Relaxed structures from a DFT study of the aqueous equilibrium [Sb(H3SiO4)(OH)2] + H4SiO4 ⇌ [Sb(H3SiO4)2(OH)(H2O)]; ligand, in any protonation state: silicate

They can include metastable forms and fragments. Learned potentials proposed many of the starting structures.

A dissolved species (9 H, 10 O, 1 Sb and 2 Si atoms, singlet), relaxed in B3LYP-D4 in a continuum of water:
22
pbc="F F F"
Sb 1.887 -0.942 0.332
O 0.323 -0.974 -0.945
Si -0.657 0.018 -1.756
O -1.863 0.623 -0.838
O 0.332 1.201 -2.358
O -1.459 -0.737 -2.97
O 0.619 -1.47 1.849
Si -0.777 -0.856 2.38
O -0.72 -0.888 4.017
O -2.115 -1.708 1.958
O -0.967 0.675 1.778
O 1.579 0.969 0.955
O 2.867 0.327 -1.752
H -0.037 1.912 -2.903
H -0.098 1.086 1.544
H -1.665 0.743 0.12
H -2.386 -1.714 1.027
H 3.521 0.996 -1.495
H -1.515 -0.648 4.517
H -0.945 -1.073 -3.72
H 2.096 0.829 -2.102
H 1.98 1.628 0.364

A dissolved species (11 H, 11 O, 1 Sb and 2 Si atoms, singlet), relaxed in B3LYP-D4 in a continuum of water:
25
pbc="F F F"
Sb -0.609 -1.38 1.107
O -0.649 0.575 0.59
Si -0.965 1.548 -0.654
O -1.155 3.114 -0.201
O 0.253 1.624 -1.74
O -2.366 0.973 -1.322
O 1.435 -1.36 1.024
Si 2.48 -0.829 -0.086
O 3.73 -1.889 -0.109
O 1.711 -0.713 -1.547
O 3.149 0.637 0.232
O -0.496 -2.007 -0.853
O 0.14 -0.111 3.492
O -3.189 -1.042 0.362
H -1.917 3.34 0.353
H 0.834 0.831 -1.804
H -2.78 1.447 -2.059
H 4.519 -1.663 -0.624
H 2.593 1.427 0.146
H 0.886 -1.271 -1.56
H -1.361 -2.001 -1.294
H -0.528 0.558 3.711
H 0.928 0.404 3.256
H -3.533 -1.841 -0.067
H -3.112 -0.372 -0.353

A dissolved species (7 H, 9 O, 1 Sb and 2 Si atoms, singlet), relaxed in B3LYP-D4 in a continuum of water:
19
pbc="F F F"
Sb -0.527 2.217 1.235
O 1.215 1.215 1.005
Si 1.714 -0.306 1.251
O 0.74 -1.078 2.313
O 3.208 -0.419 1.905
O 1.7 -1.011 -0.247
O -1.078 1.883 -0.666
Si -1.322 0.579 -1.597
O 0.033 -0.094 -2.206
O -2.241 1.072 -2.856
O -2.103 -0.49 -0.605
O -1.466 0.571 1.946
H -0.155 -0.667 2.368
H 3.98 -0.226 1.352
H 1.978 -1.936 -0.335
H 0.677 -0.469 -1.557
H -2.303 0.513 -3.645
H -2.175 -1.42 -0.866
H -1.875 0.066 1.208

A dissolved species (11 H, 11 O, 1 Sb and 2 Si atoms, singlet), relaxed in B3LYP-D4 in a continuum of water:
25
pbc="F F F"
Sb 1.383 -0.758 -0.666
O -0.303 -1.874 -0.423
Si -1.512 -1.954 0.638
O -2.495 -3.247 0.377
O -0.788 -2.106 2.121
O -2.525 -0.678 0.582
O 0.286 0.478 -1.876
Si -0.46 1.874 -1.599
O 0.385 2.826 -0.553
O -0.602 2.677 -3.018
O -1.947 1.521 -0.956
O 3.132 1.435 -1.206
O 0.904 0.517 0.842
O 1.93 -2.289 1.519
H -2.116 -4.131 0.496
H -1.328 -2.282 2.906
H -2.283 0.111 0.041
H 0.647 2.302 0.237
H -1.094 3.51 -3.052
H -2.502 2.253 -0.644
H 3.816 1.475 -0.519
H 2.561 2.2 -1.023
H 1.329 0.269 1.678
H 1.052 -2.285 1.96
H 2.529 -1.843 2.138

A dissolved species with 12 outer waters (33 H, 22 O, 1 Sb and 2 Si atoms, singlet), relaxed in B3LYP-D4 in a continuum of water:
58
pbc="F F F"
Sb 2.016 -1.574 0.905
O 0.572 -1.857 -0.464
Si -0.389 -0.988 -1.432
O -1.718 -0.424 -0.655
O 0.509 0.232 -2.067
O -1.002 -1.925 -2.629
O 0.695 -1.963 2.392
Si -0.924 -2.038 2.537
O -1.311 -2.365 4.091
O -1.555 -3.241 1.633
O -1.618 -0.625 2.024
O 1.637 0.413 1.175
O 3.047 -0.495 -1.345
H 0.094 1.133 -2.156
H -1.478 0.171 2.603
H -1.668 -0.352 0.335
H -2.275 -3.039 0.983
H 3.664 0.213 -1.041
H -1.126 -1.687 4.792
H -0.338 -2.304 -3.274
H 2.244 -0.039 -1.689
H 2.327 0.938 0.734
O -0.991 -0.393 5.915
H -1.062 0.341 5.258
H -0.102 -0.31 6.293
O -3.23 1.807 -2.845
H -3.224 0.888 -3.216
H -3.655 2.353 -3.524
O 1.481 1.842 3.515
H 1.596 1.243 2.739
H 1.492 2.741 3.113
O 4.655 1.469 -0.303
H 4.307 2.363 -0.449
H 4.709 1.384 0.662
O -0.278 2.434 0.635
H 0.282 1.637 0.751
H -0.429 2.517 -0.331
O -3.223 -0.772 -3.791
H -2.425 -1.234 -3.439
H -3.129 -0.808 -4.755
O -0.754 2.576 -2.124
H -0.441 3.301 -2.686
H -1.676 2.355 -2.432
O 3.146 -2.852 -2.735
H 3.956 -2.921 -3.262
H 3.218 -1.991 -2.26
O 1.143 4.23 2.096
H 0.63 3.669 1.458
H 1.913 4.543 1.597
O 0.866 -2.929 -4.235
H 1.719 -2.884 -3.729
H 1.007 -2.377 -5.019
O -1.132 1.348 3.81
H -0.171 1.607 3.716
H -1.639 2.173 3.791
O -3.47 -2.57 -0.192
H -3.499 -3.184 -0.942
H -2.995 -1.78 -0.53

A dissolved species with 12 outer waters (35 H, 23 O, 1 Sb and 2 Si atoms, singlet), relaxed in B3LYP-D4 in a continuum of water:
61
pbc="F F F"
Sb 1.346 -0.198 -1.141
O -0.269 -1.41 -0.812
Si -1.27 -1.734 0.405
O -2.287 -2.9 -0.145
O -0.464 -2.307 1.73
O -2.111 -0.426 0.941
O 0.122 1.218 -1.897
Si -0.931 2.248 -1.215
O -0.363 2.748 0.25
O -1.124 3.519 -2.213
O -2.372 1.513 -0.897
O 3.12 1.827 -1.474
O 1.152 0.61 0.702
O 2.327 -2.588 1.457
H -2.999 -3.193 0.494
H -0.62 -1.811 2.562
H -2.28 0.311 0.296
H 0.252 2.081 0.656
H -1.708 4.261 -1.9
H -2.848 1.068 -1.658
H 3.861 1.586 -0.866
H 2.798 2.698 -1.194
H 1.948 0.441 1.26
H 1.356 -2.473 1.549
H 2.72 -1.726 1.716
O -2.593 5.521 -1.165
H -2.283 5.419 -0.23
H -3.542 5.324 -1.14
O -1.453 5.042 1.291
H -2.072 4.815 2.001
H -1.029 4.189 1.036
O -1.572 -0.579 3.612
H -1.846 -0.168 2.764
H -1.231 0.133 4.173
O 5.043 -1.284 -1.837
H 4.383 -1.968 -1.567
H 4.623 -0.781 -2.571
O 3.848 0.399 -3.749
H 3.583 1.067 -3.08
H 4.493 0.849 -4.315
O 5.07 0.643 0.018
H 5.969 0.984 0.14
H 5.139 -0.109 -0.638
O -4.139 -3.615 1.641
H -4.988 -3.194 1.435
H -3.876 -3.244 2.523
O -3.569 0.285 -2.911
H -3.488 -0.7 -2.816
H -4.522 0.461 -2.947
O -3.325 -2.663 4.075
H -4.059 -2.378 4.64
H -2.74 -1.874 3.996
O -3.242 -2.41 -2.674
H -4.063 -2.908 -2.799
H -2.938 -2.638 -1.762
O 3.228 -3.202 -1.033
H 3.643 -4.073 -0.947
H 2.877 -2.992 -0.128
O 3.44 -0.098 2.043
H 3.736 0.199 2.916
H 4.135 0.184 1.395
